{"compound": "reaction RuH2(PF3)4(g) + 1/8 chd(g) → Ru(s) + 4 PF3(g) + 3/4 CH4(g)", "system": "chd: 1,3-cyclohexadiene", "method": "RPBE//rev-vdW-DF2", "remark": "this method missed its lab check, putting depositions too far uphill", "E_elec(products) − E_elec(reactants) [eV]": 0.76, "reaction free energy ΔG(T = 200 °C, p_i = 1 bar for each gas) [eV]": -2.09, "reaction free energy ΔG(T = 300 °C, p_i = 1 bar for each gas) [eV]": -2.65, "reaction free energy ΔG(T = 400 °C, p_i = 1 bar for each gas) [eV]": -3.19}
{"compound": "S substituting for Al at the coincidence interface of Al-terminated θ-CuAl2(001) with TiN(001)", "system": "area per solute 0.72 nm², supercell with 1:4 surface cells, rotation angle 0°, in-plane strains in TiN of 0.3% and 0.3%", "method": "r²SCAN", "remark": "this method missed its lab check; an idealized interface, with no sites tried inside the TiN", "free-surface minus interface segregation energy per solute atom (Rice-Wang, negative = embrittling), with the solute on the TiN fracture surface [eV]": -0.18, "ΔW_sep/A, solute on the TiN fracture surface [J m-2]": -0.04}
{"compound": "gas-phase dissociative ionization e⁻ + InMe2(AsH3) → InMe2 + AsH3⁺ + 2 e⁻", "method": "ωB97M-V//ωB97X-D3(BJ)", "remark": "not checked against measurements", "thermochemical threshold at 0 K [eV]": 9.87}
{"compound": "the reaction Ir(acac)(CO)2* + O* → Ir(acac)(CO)* + CO2* on Ir(111)", "system": "acac: acetylacetonate", "method": "RPBE//rev-vdW-DF2", "remark": "this method puts whole depositions too far uphill", "reaction energy for separately adsorbed reactants and products [eV]": 0.02}
{"compound": "gaseous HCO⁻", "system": "singlet, anion of: formyl radical", "method": "ωB97X-D3(BJ)", "harmonic vibrational frequency of mode 1 of 3 (ascending order) [1/cm]": 1311, "harmonic vibrational frequency of mode 2 of 3 (ascending order) [1/cm]": 1436, "harmonic vibrational frequency of mode 3 of 3 (ascending order) [1/cm]": 1845}
{"compound": "SiHOC(CH3)(CHC(CH3)(O)) adsorbed on Si-terminated NiSi2(111)", "method": "rev-vdW-DF2", "net adsorbate charge (Bader partitioning of the electron density) [e]": -1.06, "ΔWF on adsorption, 1.15 nm² per adsorbate [eV]": -0.26, "highest unscaled harmonic adsorbate frequency ω_max [1/cm]": 3062}
{"compound": "Pt5CdP", "space_group": "P4/mmm, tetragonal", "system": "cell and coordinates from the r²SCAN meta-GGA", "method": "PBEsol + Boltzmann transport with a constant mean free path", "remark": "the same calculation in r2SCAN missed its lab check", "apparent carrier density 1/(e·abs(⟨R_H⟩)) at 295 K [×10²² cm⁻³]": 1.46, "Hall mobility per nanometre of carrier mean free path (T = 295 K) [cm² V⁻¹ s⁻¹]": 2.81}
{"compound": "gas-phase DEA channel AsH2(CF3) + e⁻ → AsH2 + CF3⁻", "method": "CCSD(T)//ωB97X-D3(BJ)", "remark": "not checked against measurements", "thermochemical threshold at 0 K [eV]": 0.93}
{"compound": "the reaction CNH* → NH* + C* on Rh(111) precovered with 4.0 C per nm²", "system": "1.01 nm² cell", "method": "RPBE//rev-vdW-DF2", "remark": "the barrier may be too high, as the path starts above the reactants' lowest state; the layer rearranges into a higher form than its reference, and a lower one may exist", "activation barrier relative to the adsorbed reactant [eV]": 2.15, "change in apparent activation energy relative to the clean surface, both measured from the gas phase [eV]": 0.70}
{"compound": "non-defect In-O bond near the interface of a-InGaZn4O7 covered by a-Al2O3", "system": "2.0 Å into the amorphous InGaZn4O7 from interface 2, total charge 0, reaction: among the atoms of In-O + HF, a step that breaks In-O, Zn-F, Zn-O, Zn-O, O-H and Al-O and forms In-F, Zn-O, Zn-O, Zn-F, O-Al, Al-O and O-H", "method": "r²SCAN+rVV10", "remark": "one path at one site in one model; not checked against measurements", "energy of reaction (final minus initial state) [eV]": -0.51}
{"compound": "InAs (space group F-43m) doped with 2.8×10²⁰ cm⁻³ Te occupying 1.56% of the As sublattice", "system": "periodic impurity array (q = 0), undoped r2SCAN+rVV10 latt. params., w/o SOC", "method": "r²SCAN", "remark": "the same calculation in HSE06 missed its lab check", "calculated energy gap change due to doping, between the band edges of host character [eV]": 0.014}
{"compound": "Ru at the Σ5 (001) twist grain boundary in fcc Cu", "system": "substituting for Cu, 1.56 solute atoms per nm²", "method": "r²SCAN + Landauer transport", "remark": "this method missed its lab check on pure metals' clean boundaries; what a magnetic solute adds depends strongly on the functional; the functionals differ on the solute's moment; may not be converged", "AR_↑ [fΩ m²]": 0.451, "AR_↓ [fΩ m²]": 0.784}